{"formula": "gaseous SiI(OMe)", "case": "name: iodo(methoxo)silicon", "xc": "binary-encounter-Bethe (BEB) theory on Hartree-Fock orbitals with an ωB97M-V threshold", "remark": "not checked against measurements", "total electron impact ionisation cross-section at 70 eV [Å²]": 12.5, "total electron impact ionisation cross-section at 100 eV [Å²]": 11.8, "total electron impact ionisation cross-section at 200 eV [Å²]": 8.94, "total electron impact ionisation cross-section at 500 eV [Å²]": 5.09, "total electron impact ionisation cross-section at 1000 eV [Å²]": 3.05}
{"formula": "gaseous SnClBr", "case": "name: bromochlorotin", "xc": "binary-encounter-Bethe (BEB) theory on Hartree-Fock orbitals with an ωB97M-V threshold", "remark": "not checked against measurements", "total electron impact ionisation cross-section at 70 eV [Å²]": 11.1, "total electron impact ionisation cross-section at 100 eV [Å²]": 10.3, "total electron impact ionisation cross-section at 200 eV [Å²]": 7.62, "total electron impact ionisation cross-section at 500 eV [Å²]": 4.23, "total electron impact ionisation cross-section at 1000 eV [Å²]": 2.50}
{"formula": "gaseous WI5", "case": "name: tungsten pentaiodide", "xc": "binary-encounter-Bethe (BEB) theory on Hartree-Fock orbitals with an ωB97M-V threshold", "remark": "not checked against measurements; its ionization threshold is unsure; Hartree-Fock's electronic state may differ from DFT's", "total electron impact ionisation cross-section at 70 eV [Å²]": 29.1, "total electron impact ionisation cross-section at 100 eV [Å²]": 26.7, "total electron impact ionisation cross-section at 200 eV [Å²]": 19.5, "total electron impact ionisation cross-section at 500 eV [Å²]": 10.8, "total electron impact ionisation cross-section at 1000 eV [Å²]": 6.36}
{"formula": "gaseous Al(SiH3)3", "case": "name: tris(silyl)aluminium", "xc": "binary-encounter-Bethe (BEB) theory on Hartree-Fock orbitals with an ωB97M-V threshold", "remark": "not checked against measurements", "total electron impact ionisation cross-section at 70 eV [Å²]": 16.9, "total electron impact ionisation cross-section at 100 eV [Å²]": 15.5, "total electron impact ionisation cross-section at 200 eV [Å²]": 11.2, "total electron impact ionisation cross-section at 500 eV [Å²]": 6.08, "total electron impact ionisation cross-section at 1000 eV [Å²]": 3.57}
{"formula": "gaseous MoCl4(NCMe)", "case": "name: (acetonitrile)tetrachloromolybdenum", "xc": "binary-encounter-Bethe (BEB) theory on Hartree-Fock orbitals with an ωB97M-V threshold", "remark": "not checked against measurements; Hartree-Fock's electronic state may differ from DFT's", "total electron impact ionisation cross-section at 70 eV [Å²]": 22.5, "total electron impact ionisation cross-section at 100 eV [Å²]": 21.9, "total electron impact ionisation cross-section at 200 eV [Å²]": 17.3, "total electron impact ionisation cross-section at 500 eV [Å²]": 10.1, "total electron impact ionisation cross-section at 1000 eV [Å²]": 6.10}
{"formula": "gaseous Mo(OH)3", "case": "name: trihydroxomolybdenum", "xc": "binary-encounter-Bethe (BEB) theory on Hartree-Fock orbitals with an ωB97M-V threshold", "remark": "not checked against measurements; Hartree-Fock's electronic state may differ from DFT's", "total electron impact ionisation cross-section at 70 eV [Å²]": 9.57, "total electron impact ionisation cross-section at 100 eV [Å²]": 9.76, "total electron impact ionisation cross-section at 200 eV [Å²]": 8.35, "total electron impact ionisation cross-section at 500 eV [Å²]": 5.20, "total electron impact ionisation cross-section at 1000 eV [Å²]": 3.23}
{"formula": "gaseous RuCl3(OH)", "case": "name: trichloro(hydroxo)ruthenium", "xc": "binary-encounter-Bethe (BEB) theory on Hartree-Fock orbitals with an ωB97M-V threshold", "remark": "not checked against measurements; Hartree-Fock's electronic state may differ from DFT's", "total electron impact ionisation cross-section at 70 eV [Å²]": 14.5, "total electron impact ionisation cross-section at 100 eV [Å²]": 14.3, "total electron impact ionisation cross-section at 200 eV [Å²]": 11.6, "total electron impact ionisation cross-section at 500 eV [Å²]": 6.95, "total electron impact ionisation cross-section at 1000 eV [Å²]": 4.24}
{"formula": "gaseous GaBrI", "case": "name: bromoiodogallium", "xc": "binary-encounter-Bethe (BEB) theory on Hartree-Fock orbitals with an ωB97M-V threshold", "remark": "not checked against measurements", "total electron impact ionisation cross-section at 70 eV [Å²]": 12.0, "total electron impact ionisation cross-section at 100 eV [Å²]": 11.1, "total electron impact ionisation cross-section at 200 eV [Å²]": 8.35, "total electron impact ionisation cross-section at 500 eV [Å²]": 4.82, "total electron impact ionisation cross-section at 1000 eV [Å²]": 2.94}
{"formula": "gaseous GeCl3(Me-amd)", "case": "name: trichloro(N,N'-dimethylacetamidinato)germane", "xc": "binary-encounter-Bethe (BEB) theory on Hartree-Fock orbitals with an ωB97M-V threshold", "remark": "not checked against measurements", "total electron impact ionisation cross-section at 70 eV [Å²]": 25.2, "total electron impact ionisation cross-section at 100 eV [Å²]": 24.5, "total electron impact ionisation cross-section at 200 eV [Å²]": 19.4, "total electron impact ionisation cross-section at 500 eV [Å²]": 11.3, "total electron impact ionisation cross-section at 1000 eV [Å²]": 6.82}
{"formula": "gaseous GaMe2(OEt)", "case": "name: ethoxodimethylgallium", "xc": "binary-encounter-Bethe (BEB) theory on Hartree-Fock orbitals with an ωB97M-V threshold", "remark": "not checked against measurements", "total electron impact ionisation cross-section at 70 eV [Å²]": 15.5, "total electron impact ionisation cross-section at 100 eV [Å²]": 15.3, "total electron impact ionisation cross-section at 200 eV [Å²]": 12.5, "total electron impact ionisation cross-section at 500 eV [Å²]": 7.60, "total electron impact ionisation cross-section at 1000 eV [Å²]": 4.71}
{"formula": "gaseous ZnMe(vinyl)", "case": "name: methyl(vinyl)zinc", "xc": "binary-encounter-Bethe (BEB) theory on Hartree-Fock orbitals with an ωB97M-V threshold", "remark": "not checked against measurements", "total electron impact ionisation cross-section at 70 eV [Å²]": 10.7, "total electron impact ionisation cross-section at 100 eV [Å²]": 10.5, "total electron impact ionisation cross-section at 200 eV [Å²]": 8.56, "total electron impact ionisation cross-section at 500 eV [Å²]": 5.30, "total electron impact ionisation cross-section at 1000 eV [Å²]": 3.33}
{"formula": "gaseous BI", "case": "name: boron monoiodide", "xc": "binary-encounter-Bethe (BEB) theory on Hartree-Fock orbitals with an ωB97M-V threshold", "remark": "not checked against measurements", "total electron impact ionisation cross-section at 70 eV [Å²]": 7.19, "total electron impact ionisation cross-section at 100 eV [Å²]": 6.57, "total electron impact ionisation cross-section at 200 eV [Å²]": 4.76, "total electron impact ionisation cross-section at 500 eV [Å²]": 2.61, "total electron impact ionisation cross-section at 1000 eV [Å²]": 1.54}
{"formula": "gaseous MoF2", "case": "name: molybdenum difluoride", "xc": "binary-encounter-Bethe (BEB) theory on Hartree-Fock orbitals with an ωB97M-V threshold", "remark": "not checked against measurements; Hartree-Fock's electronic state may differ from DFT's", "total electron impact ionisation cross-section at 70 eV [Å²]": 6.14, "total electron impact ionisation cross-section at 100 eV [Å²]": 6.38, "total electron impact ionisation cross-section at 200 eV [Å²]": 5.64, "total electron impact ionisation cross-section at 500 eV [Å²]": 3.63, "total electron impact ionisation cross-section at 1000 eV [Å²]": 2.29}
{"formula": "gaseous SiMeCl", "case": "name: chloro(methyl)silicon", "xc": "binary-encounter-Bethe (BEB) theory on Hartree-Fock orbitals with an ωB97M-V threshold", "remark": "not checked against measurements", "total electron impact ionisation cross-section at 70 eV [Å²]": 9.60, "total electron impact ionisation cross-section at 100 eV [Å²]": 9.06, "total electron impact ionisation cross-section at 200 eV [Å²]": 6.86, "total electron impact ionisation cross-section at 500 eV [Å²]": 3.87, "total electron impact ionisation cross-section at 1000 eV [Å²]": 2.31}
{"formula": "gaseous SeCl(SH)", "case": "name: chloro(sulfanyl)selenium", "xc": "binary-encounter-Bethe (BEB) theory on Hartree-Fock orbitals with an ωB97M-V threshold", "remark": "not checked against measurements", "total electron impact ionisation cross-section at 70 eV [Å²]": 11.0, "total electron impact ionisation cross-section at 100 eV [Å²]": 10.3, "total electron impact ionisation cross-section at 200 eV [Å²]": 7.74, "total electron impact ionisation cross-section at 500 eV [Å²]": 4.34, "total electron impact ionisation cross-section at 1000 eV [Å²]": 2.58}
{"formula": "gaseous SnHF2", "case": "name: difluorohydridotin", "xc": "binary-encounter-Bethe (BEB) theory on Hartree-Fock orbitals with an ωB97M-V threshold", "remark": "not checked against measurements", "total electron impact ionisation cross-section at 70 eV [Å²]": 5.31, "total electron impact ionisation cross-section at 100 eV [Å²]": 5.43, "total electron impact ionisation cross-section at 200 eV [Å²]": 4.67, "total electron impact ionisation cross-section at 500 eV [Å²]": 2.94, "total electron impact ionisation cross-section at 1000 eV [Å²]": 1.84}